Computed values

Q: What does r2SCAN+rVV10 give for BaBAsS₄ [Pnma]?
A: The elastic constant (C11) is 41.6 GPa, the elastic constant (C12) is 11.2 GPa, the elastic constant (C13) is 16.6 GPa, the elastic constant (C22) is 136 GPa, the elastic constant (C23) is 14.9 GPa and the elastic constant (C33) is 53.4 GPa.

Q: What does DFT (r2SCAN) give for GaMnMg₂N₄ [Pmn2₁]?
A: The elastic constant (C11) is 280 GPa, the elastic constant (C12) is 103 GPa, the elastic constant (C13) is 95.3 GPa, the elastic constant (C22) is 265 GPa, the elastic constant (C23) is 113 GPa and the elastic constant (C33) is 237 GPa.

Q: What does r2SCAN+rVV10 give for C₁₆H₁₄CuIN₂S₃ [P1̄]?
A: The elastic constant (C24) is -1.1 GPa, the elastic constant (C25) is 0.7 GPa, the elastic constant (C26) is -5.5 GPa, the elastic constant (C34) is -0.7 GPa, the elastic constant (C35) is 0.2 GPa and the elastic constant (C36) is -1.4 GPa.

Q: What does DFT (r2SCAN) give for Cu₅Sc₆Si [Cmmm]?
A: The elastic constant (C11) is 169 GPa, the elastic constant (C12) is 45.6 GPa, the elastic constant (C13) is 75.3 GPa, the elastic constant (C22) is 165 GPa, the elastic constant (C23) is 69.5 GPa and the elastic constant (C33) is 147 GPa.

Q: What does DFT (r2SCAN) give for TaCaSr₂O₆ [P2₁/c]?
A: The elastic constant (C11) is 193 GPa, the elastic constant (C12) is 89.0 GPa, the elastic constant (C13) is 77.3 GPa, the elastic constant (C22) is 187 GPa, the elastic constant (C23) is 69.8 GPa and the elastic constant (C33) is 196 GPa.

Task: estimate the r2SCAN+rVV10 result for Ho₂Cs₃Br₉ [R3̄c].
Answer: elastic constant (C11) 31.7 GPa, elastic constant (C12) 11.1 GPa, elastic constant (C13) 8.5 GPa, elastic constant (C33) 28.1 GPa, elastic constant (C44) 5.5 GPa and elastic constant (C14) 0.1 GPa

Task: estimate the r2SCAN+U result for FeCuP₂O₇ [P1].
Answer: elastic constant (C11) 167 GPa, elastic constant (C12) 114 GPa, elastic constant (C13) 83.8 GPa, elastic constant (C22) 223 GPa, elastic constant (C23) 120 GPa and elastic constant (C33) 156 GPa

Task: estimate the r2SCAN+rVV10 result for C₈H₁₆Cl₂CuHg₂N₈ [P1̄].
Answer: elastic constant (C11) 31.2 GPa, elastic constant (C12) 9.0 GPa, elastic constant (C13) 11.3 GPa, elastic constant (C22) 14.2 GPa, elastic constant (C23) 15.5 GPa and elastic constant (C33) 32.2 GPa